Computed values

manganese substituting for cobalt at the coincidence interface between Si-terminated CoSi₂(111) and Si-terminated 3C-SiC(111), areal solute density 1/1.10 nm⁻², commensurate 9:13 surface cells, θ = 13.9°, ε(SiC) = 1.5%, 1.5%
functional: DFT (r2SCAN)
remark: this method missed its lab check; an idealized interface, with no sites tried inside the SiC; includes a transfer of charge that parted faces wouldn't have
Rice-Wang change in the work of separation per solute atom (negative if embrittling) (solute on the SiC fracture surface): 0.48 eV
change in the work of separation per area (solute on the SiC fracture surface): 0.07 J/m²

(110) CuBr, reaction Cu* + NH3(g) → Cu(NH3)* at a top Cu atom (originally bonded to 3 Br), 1.78 nm² surface cell
functional: ωB97M-V//r2SCAN+rVV10
remark: not checked against measurements; the whole slab distorted, so it may not be the real surface
reaction energy of the ligand's uptake: -0.87 eV

a-In–Ga–Zn–O with cation ratio In:Ga:Zn = 4:1:1, metal with a share of the trapped electrons at interstitial H (charge -1; with two electrons trapped on metals)
functional: LAK on r2SCAN geometries
remark: such values missed their lab check, which had only other elements; a learned potential made the glass; some sites may ionize in a larger cell; some sites aren't minima in HSE06; most sites include a lasting rearrangement of the glass; most sites are probably less stable than at charge +1
size of the quadrupole coupling C_Q of ¹¹⁵In (mean over the 9 sites where it's bonded to 5 O): 215 MHz

Mo(C₆H₆)₂* dissociation into Mo(C₆H₆)* and C₆H₆* on Mo(321)
functional: r2SCAN+rVV10//rev-vdW-DF2
remark: the same calculation in rev-vdW-DF2 missed its lab check; close to its periodic image, so may depend on the cell's size; the barrier may be too low, as DFT didn't follow the whole path; DFT didn't follow the whole path; an earlier saddle may be higher
energy of the transition state relative to the gas-phase reactant: -5.80 eV

hexagonal La2O3 in P-3m1, Al on La's site next to Si on La's site, charge -1, C1 symmetry, local vibrational mode: the 5th highest of 7, mainly a stretch of O-Al
functional: DFT (r2SCAN)
remark: the structure may be metastable in r2SCAN
share of the mode's kinetic energy (on an O 1.80 Å from the defect's Al): 0.45
share of the mode's kinetic energy (on an O 1.82 Å from the defect's Al): 0.27
share of the mode's kinetic energy (on the defect's Al): 0.10
share of the mode's kinetic energy (on an O 1.77 Å from the defect's Al): 0.09
share of the mode's kinetic energy (on an O 1.79 Å from the defect's Al): 0.06

Fe monomer on bare AlN(10-10), without surface reaction
functional: rev-vdW-DF2
remark: the same calculation in r2SCAN+rVV10 missed its lab check
binding energy against the free atom (positive if bound): 2.54 eV

gaseous HfBr2, name: hafnium dibromide
functional: G0W0@ωB97X-D3(BJ)//ωB97X-D3(BJ)
remark: not checked against measurements; spin-contaminated
binding energy of occupied level 1 (counted from the highest, with levels of like energy grouped): 7.8 eV
binding energy of occupied level 2 (counted from the highest, with levels of like energy grouped): 11.2 eV
binding energy of occupied level 3 (counted from the highest, with levels of like energy grouped): 11.4 eV
binding energy of occupied level 4 (counted from the highest, with levels of like energy grouped): 11.5 eV
binding energy of occupied level 5 (counted from the highest, with levels of like energy grouped): 13.2 eV
binding energy of occupied level 6 (counted from the highest, with levels of like energy grouped): 23.5 eV

hydroxylated (1-102)-oriented α-Al₂O₃ slab with 4.1 singly coordinated and 4.1 bridging OH groups per nm², C atom (bonded to 3 H and C) of intact adsorbed acetic acid, coverage 0.82 × 10¹⁴ cm⁻²
functional: r2SCAN+rVV10
remark: a bond of the surface opens
bond length C-H: 1.09 Å
bond length C-C: 1.52 Å
height above the adsorbate-free surface's top heavy atom: 1.1 Å